Simulation summary

When the orthorhombic Tm3Mg2Al(100) surface [Cmmm] is calculated with r2SCAN meta-GGA, the surface formation energy is 1.10 J m-2.